Calculated properties

1. the gas-phase reaction LiEt → Li + Et: ωB97M-V//PBE0-D3(BJ) (remark: not checked against measurements) BDE_298 175.0 kJ mol⁻¹, Gibbs free energy of reaction at 298 K and 1 bar 139 kJ mol⁻¹, Gibbs free energy of reaction at 500 K and 1 bar 114 kJ mol⁻¹, Gibbs free energy of reaction at 700 K and 1 bar 90 kJ mol⁻¹
2. gas-phase reaction GaMe(NH2)2 → Ga(NH2)2 + Me: PBE0-D3(BJ) (remark: not checked against measurements; a structure keeps a stray imaginary mode) BDE_298 318.5 kJ mol⁻¹, ΔS_rxn at 298 K and 1 bar 133 J/(mol K)
3. gas-phase reaction Zr(NMe2)3(OSiH3) → Zr(NMe2)2(OSiH3) + NMe2: CCSD(T)//PBE0-D3(BJ) (remark: not checked against measurements) BDE_298 372.5 kJ mol⁻¹
4. gas-phase reaction AgCl → Ag + Cl: ωB97M(2)//PBE0-D3(BJ) BDE_298 310.5 kJ mol⁻¹
5. gas-phase reaction MoCp(allyl)(CO)2 → Mo(allyl)(CO)2 + Cp: CCSD(T)//PBE0-D3(BJ) (remark: not checked against measurements; a ground state's spin is unsure) BDE_298 498.9 kJ mol⁻¹
6. gas-phase reaction Cr(mmp)3 → Cr(mmp)2 + mmp, mmp: 1-methoxy-2-methyl-2-propoxo: r2SCAN-D4//PBE0-D3(BJ) (remark: not checked against measurements) BDE_298 327.1 kJ mol⁻¹
7. gas-phase reaction TiCl2(OH)2 → TiCl2(OH) + OH: CCSD(T)//PBE0-D3(BJ) (remark: not checked against measurements) BDE_298 430.4 kJ mol⁻¹
8. gas-phase reaction TaOF3 → TaOF2 + F: ωB97M-V//PBE0-D3(BJ) BDE_298 626.2 kJ mol⁻¹, Gibbs free energy of reaction at 298 K and 1 bar 579 kJ mol⁻¹, Gibbs free energy of reaction at 500 K and 1 bar 548 kJ mol⁻¹, Gibbs free energy of reaction at 700 K and 1 bar 518 kJ mol⁻¹
9. gas-phase reaction LaCl2(NEt2) → LaCl2 + NEt2: ωB97M(2)//PBE0-D3(BJ) (remark: not checked against measurements) BDE_298 367.9 kJ mol⁻¹
10. gas-phase reaction HfCl3(NH2) → HfCl3 + NH2: ωB97M(2)//PBE0-D3(BJ) (remark: not checked against measurements) BDE_298 448.6 kJ mol⁻¹
11. gas-phase reaction CF2 → CF + F: ωB97M(2)//PBE0-D3(BJ) BDE_298 516.3 kJ mol⁻¹
12. gas-phase reaction Ca(acac)2 → Ca(acac) + acac, acac: acetylacetonato: ωB97M(2)//PBE0-D3(BJ) (remark: not checked against measurements) BDE_298 507.4 kJ mol⁻¹